With r2SCAN, we obtain for interstitial O in amorphous In-Zn oxide (In:Zn = 1:3) (remark: a learned potential made the glass; not checked against measurements, and a related check on crystals missed) a standard deviation among sites of the thermodynamic charge transition level (0/-2) of 0.12 eV and a standard deviation of ε(0/-2) − E_VBM across sites of 0.13 eV.
With r2SCAN, we obtain for one H substituting for O in amorphous In-Sn-Zn oxide (In:Sn:Zn = 4:1:1) (remark: a learned potential made the glass; not checked against measurements; the RPA puts such levels lower in energy; some of its traps are shallow in r2SCAN, and may ionise in a larger cell; leaves out sites that trap nothing; at some sites another trap is over 1 eV lower) a standard deviation among sites of the thermodynamic charge transition level (+1/-1) of 0.37 eV and a σ[ε(+1/-1)] over sites, any downhill hops included for each charge state of 0.37 eV.
With HSE06, we obtain for interstitial H in amorphous Sn-Zn-O with an Sn/Zn atomic ratio of 2/1 (remark: a learned potential made the glass; not checked against measurements; the RPA puts such levels lower in energy; some of its traps are shallow in r2SCAN, and may ionise in a larger cell) a standard deviation among sites of the thermodynamic charge transition level (+1/-1) of 0.36 eV and a σ[ε(+1/-1)] over sites, any downhill hops included for each charge state of 0.31 eV.
With HSE06, we obtain for hydrogen interstitial (H_i) in a-In-Mg-Zn-O with In:Mg:Zn = 3:1:2 (remark: a learned potential made the glass; not checked against measurements; the RPA puts such levels lower in energy; some of its traps are shallow in r2SCAN, and may ionise in a larger cell) a standard deviation among sites of the thermodynamic charge transition level (+1/-1) of 0.28 eV and a σ[ε(+1/-1)] over sites, any downhill hops included for each charge state of 0.29 eV.
Calculations on missing oxygen atom in amorphous In-Hf-Zn oxide with In, Hf and Zn in the atomic ratio 3:1:2 with HSE06 (relaxed in HSE06) (remark: a learned potential made the glass; not checked against measurements; the RPA puts such levels lower in energy; some of its traps are shallow in r2SCAN, and may ionise in a larger cell; leaves out sites that trap nothing; at some sites another trap is over 1 eV lower) yield a standard deviation among sites of the thermodynamic charge transition level (+2/0) of 0.51 eV and a site-to-site spread (SD) of the +2/0 CTL, both charge states held at one site of 0.38 eV.
With HSE06, we obtain for an O vacancy in amorphous In-Mg oxide (In:Mg = 5:1) (remark: a learned potential made the glass; not checked against measurements; the RPA puts such levels lower in energy; leaves out sites that trap nothing; some of its traps are shallow in r2SCAN, and may ionise in a larger cell) a standard deviation among sites of the thermodynamic charge transition level (+2/0) of 0.38 eV, a σ[ε(+2/0)] over sites, any downhill hops included for each charge state of 0.32 eV and a site-to-site spread (SD) of the +2/0 CTL, both charge states held at one site of 0.30 eV.
Calculations on hydrogen interstitial (H_i) in a-In-Sn-Zn-O with In:Sn:Zn = 1:1:1 with r2SCAN (remark: a learned potential made the glass; not checked against measurements; the RPA puts such levels lower in energy) yield a width (standard deviation) of the distribution of (+1/-1) transition levels over sites (charge -1 limited to the hydride form) of 0.25 eV.
Calculations on the V_O+H complex in a-InAlO with In:Al = 2:1 with HISS (remark: a learned potential made the glass; not checked against measurements; some of its traps are shallow in r2SCAN, and may ionise in a larger cell; at some sites another trap is over 1 eV lower) yield a standard deviation among sites of the thermodynamic charge transition level (+1/-1) of 0.43 eV and a σ[ε(+1/-1)] over sites, any downhill hops included for each charge state of 0.41 eV.
Calculations on amorphous indium gallium oxide (3:1 In:Ga) with one O replaced by Cl with HISS (remark: a learned potential made the glass; not checked against measurements; some sites trap no further electrons; some of its traps are shallow in r2SCAN, and may ionise in a larger cell) yield a standard deviation among sites of the thermodynamic charge transition level (+1/-1) of 0.50 eV.